free pair of neutral lithium and yttrium atoms, lowest-energy state found, separate α and β spatial orbitals; scalar-relativistic CCSD(T) (remark: unlike r2SCAN's); difference between the numbers of majority- and minority-spin electrons at 0.4 Å 2
splitting of chemisorbed AlH$_{2}$(CH$_{3}$) into adsorbed AlH(CH$_{3}$) and a hydrogen adatom on Al-terminated Al$_{3}$Ta(110); optB88-vdW//rev-vdW-DF2 (remark: the same calculation in rev-vdW-DF2 missed its lab check; the top lies below the separated reactants or products); E$_{TS}$ − E$_{IS}$, with the adsorbed reactant as initial state 0.69 eV; transition-state level on the energy profile, with the gas-phase reactant as zero -1.44 eV
NO adsorption complex on OH-covered amorphous Al$_{2}$O$_{3}$, with 7.2 OH groups/nm², not dissociated, surface concentration 0.90E14 cm-2; RPBE-D3//r2SCAN+rVV10 (remark: not checked against measurements; one small patch, and a learned potential made the glass; the surface is metastable, as it has a lower form); adsorption energy (negative if bound) -0.29 eV
RhI(a) → Rh(a) + I(a) dissociation step on the Rh(111) facet; harmonic transition-state theory on rev-vdW-DF2 (remark: this method missed its lab check on barriers); 200 °C forward rate constant, log10(k/s⁻¹) 10.5; 300 °C forward rate constant, log10(k/s⁻¹) 10.8; 400 °C forward rate constant, log10(k/s⁻¹) 11.0; log10 of the reverse rate coefficient in s⁻¹ per surface site at 300 °C, for unit coverages of the reacting species 11.3
an O vacancy near the interface of amorphous HfO2 on amorphous In3GaZn2O8, 1.4 Å into the amorphous HfO2 from interface 2, total charge +2, reaction: H in the O vacancy + H on a nearby anion → the vacancy + H2; HISS + transition-state theory with a kT/h prefactor (remark: one path at one site in one model; the H2 is bound to the site; an end point may not be fully relaxed; may include a change elsewhere in the stack; not checked against measurements); log10 of the ZPE-corrected reverse rate constant in s⁻¹ at 125 °C 8.9; log10 of the ZPE-corrected reverse rate constant in s⁻¹ at 400 °C 10.8
GaP (No. 186), Holt IDB on the (10$\bar{1}$0) plane, rigidly shifted along the boundary plane from the ideal structure, periodicity 30 Å; TASK on r2SCAN geometries (remark: not checked against measurements); calculated bandgap narrowing 0.455 eV; valence band maximum relative to that of the perfect crystal 0.340 eV; conduction band minimum relative to that of the pristine bulk -0.115 eV
wurtzite GaN, Ga on the N site (Ga$_\text{N}$), charge +2, spin 1, about C3v symmetry, nucleus: N with 4 Ga at 1.91 to 1.96 Å, 3.28 Å from the atom with the most spin, mean of 6 alike; HSE06; a$_{iso}$(¹⁴N) 7.37 MHz; ¹⁴N anisotropic hyperfine constant b (A∥ = a + 2b) 1.97 MHz; ¹⁴N NQCC 0.51 MHz; quadrupole asymmetry parameter 0.25; local spin population from Voronoi analysis 0.076 electrons; spin-up minus spin-down s occupation in the atom's PAW sphere 0.006 electrons
gaseous Sn(O2CH)2⁺, doublet, cation of: bis(formato)tin; ωB97X-D3(BJ); smallest tin–oxygen internuclear separation (central atom to ligand) 2.103 Å; longest Sn(center)–O(ligand) distance 2.167 Å; narrowest O–Sn–O angle 61 degrees; max. bond angle O-Sn-O 145 degrees
electron-induced breakup of a free TeO$_{2}$F$_{2}$ molecule into structurally rearranged TeO$_{2}$F⁺, a neutral fluorine atom and 2 outgoing electrons; B2GP-PLYP-D3(BJ)//ωB97X-D3(BJ) (remark: not checked against measurements); thermochemical threshold at 0 K 13.40 eV
aqueous [TiO(C2O4)(OH)2]²⁻, distorted square pyramidal, singlet, ligand bound by 2 carboxyl O; ligand, in any protonation state: oxalate; ωB97M-V/SMD//B3LYP-D4 with no outer waters; IAO charge on Ti 1.39 e; intrinsic atomic orbital charge on the oxalate ligand -1.52 e; IAO group charge averaged over the hydroxide ligands -0.53 e; IAO charge on the oxo ligand -0.81 e; net atomic charge of the most positive H from IAO population analysis 0.391 e
gas-phase dissociative electron attachment e⁻ + BiMe → Bi⁻ + CH3; ωB97M-V//ωB97X-D3(BJ) (remark: not checked against measurements); thermochemical threshold at 0 K 0.68 eV
InP (No. 216), Sn substituting for In at an intrinsic stacking fault (ISF) on (111), net charge +1 e; r2SCAN (VASP) (remark: not checked against measurements; uncertain by about 0.005 eV from the potential step across the fault); dopant segregation energy at the site closest to the fault plane, taken from the side of the polar fault with the lower dopant energy, negative values meaning segregation is favored 0.018 eV; dopant segregation energy at the most favorable site near the fault, taken from the side of the polar fault with the lower dopant energy, negative values meaning segregation is favored 0.000 eV
the reaction Co(acac)3(g) + 2 SiHCl3(g) + 13/2 H2(g) → CoSi2(s) + 2 CH2CO(g) + 5 C2H4(g) + CO(g) + 6 HCl(g) + 3 H2O(g), acac: acetylacetonate; r2SCAN+rVV10//rev-vdW-DF2 (remark: this method missed its lab check, putting depositions too far uphill); reaction energy from total electronic energies 10.49 eV; reaction free energy ΔG(T = 200 °C, p$_{i}$ = 1 bar for each gas) 4.18 eV; reaction free energy ΔG(T = 300 °C, p$_{i}$ = 1 bar for each gas) 2.86 eV; reaction free energy ΔG(T = 400 °C, p$_{i}$ = 1 bar for each gas) 1.57 eV
C3≡Si• dangling bond near the SiO$_{2}$/4H-SiC(11$\bar{2}$0) interface, 0.8 Å into the 4H-SiC from interface 2, total charge +1, reaction: Si-H + H in a bond of the channel → bare Si + H2; r2SCAN (remark: one path at one site in one model; an end point may not be fully relaxed; a higher saddle may be missing; more than one step, with one saddle converged; the path dips below its start; only H's modes are counted; the same calculation in HSE06 missed its lab check); forward-barrier shift from zero-point motion with hydrogen -0.087 eV; zero-point energy correction to the forward activation energy, with deuterium -0.062 eV; zero-point energy correction to the reverse barrier for hydrogen -0.011 eV; change in reverse barrier height due to zero-point energy, D case -0.007 eV; zero-point energy contribution to ΔE of reaction, with hydrogen -0.077 eV; ZPE correction to the reaction energy (D) -0.054 eV
a-InGaZnO (In:Ga:Zn = 2:1:1), Ga atom (bonded to 4 O; 3.64 Å from the defect) at an O vacancy holding two H (charge +2; as one H on metal and a hydroxyl; the missing O was bonded to 3 In and 1 Zn; nearest metals Zn at 1.8 Å, In at 2.1 Å, In at 2.4 Å, In at 2.4 Å and Ga at 3.8 Å); HSE06 on r2SCAN geometries (remark: such values missed their lab check; a learned potential made the glass); ⁷¹Ga quadrupole coupling C_Q (eQV_zz/h) -13.0 MHz
CHCHC adsorbed on Si-terminated IrSi(011) (axes b < a < c); rev-vdW-DF2; minimum bond length from adsorbed-species carbon to surface iridium 1.95 Å; minimum bond length from adsorbed-species carbon to surface silicon 1.87 Å; maximum C–C bond distance in the adsorbate 1.42 Å; d(C–H) in the adsorbate 1.09 Å
gas-phase electron–TaO(OH)$_{2}$ collision process yielding the Ta(OH)$_{2}$⁺ fragment ion, a neutral O atom and 2 free electrons; r2SCAN-D4//ωB97X-D3(BJ) (remark: not checked against measurements; a ground state's spin is unsure); thermochemical threshold at 0 K 14.94 eV
the reaction SiH4* → SiH3* + H* on Mo(110) precovered with 10.7 Si per nm², 1.12 nm² cell; optB88-vdW//rev-vdW-DF2 (remark: the same calculation in rev-vdW-DF2 missed its lab check on clean surfaces' barriers); E$_{TS}$ − E$_{IS}$, with the adsorbed reactant as initial state 0.36 eV; reverse activation barrier from the separately adsorbed products 1.29 eV; transition-state level on the energy profile, with the gas-phase reactant as zero 0.06 eV
wurtzite AlN with Sc on 16.7% of the cation sites, (0001) film at +3% biaxial strain, one quasi-random Al40Sc8N48 cell; r2SCAN (remark: not checked against measurements); static relative permittivity ε$_{r}$ normal to c at constant strain 9.18; κ$_{33}$ (static, fixed strain) 12.50
the gas-phase dissociation AlBr3 → AlBr2 + Br; ωB97M-V//ωB97X-D3(BJ) (remark: not checked against measurements); bond dissociation energy at 0 K 4.17 eV
zinc blende GaN with Sc on 41.7% of the cation sites, stress-free, one quasi-random Ga28Sc20N48 cell; PBEsol (remark: not checked against measurements); energy relative to the wurtzite phase 68.3 meV per formula unit
HfCl$_{4}$(ads) on β-Si$_{3}$N$_{4}$(0001), surface termination 6.0 OH/nm² + 6.0 NH/nm², not dissociated, surface concentration 0.67E14 cm-2; RPA+rSE@PBEsol//r2SCAN+rVV10 (remark: not checked against measurements; the surface is metastable, as it has a lower form; a bond of the surface opens); adsorption energy (negative if bound) -1.42 eV
pristine (100) surface of TiN, reaction Ru(chd)(CO)3 → Ru(chd)(CO)2* + CO* (Ru(chd)(CO)3 = tricarbonyl(1,3-cyclohexadiene)ruthenium) at a full inhibitor layer of butanal (bound by butanal → C4H7O* + ½ H2; 5.6 per nm²), 1.78 nm² slab cell, gas phase at 10 Pa; transition-state theory on rev-vdW-DF2//r2SCAN+rVV10 (remark: not checked against measurements; a structure isn't fully relaxed; from a constrained structure, not a true saddle; its electronic state is in doubt; the final products' energy is unknown; with estimated vibrations); base-10 logarithm of the per-site net rate in s⁻¹ at 150 °C, assuming no competing reactions -63.5; base-10 logarithm of the per-site net rate in s⁻¹ at 250 °C, assuming no competing reactions -51.9; base-10 logarithm of the per-site net rate in s⁻¹ at 350 °C, assuming no competing reactions -44.0
aq. Br$_{2}$ oxidation of In(OH)$_{2}$(H$_{2}$O)-PH$_{2}$ (In-P bond, InP cluster model), 3 further explicit waters, etchant at 1 mol/L; LC-ωPBE-D3(BJ)/SMD//B3LYP-D4 (remark: this method missed its lab check; includes the metal's uptake of water; the metal may hold too few waters); complexation free energy at 25 °C (reactant complex minus separated reactants) 9.1 kJ mol⁻¹; Gibbs free energy of the product complex relative to the separated reactants at 25 °C -313.9 kJ mol⁻¹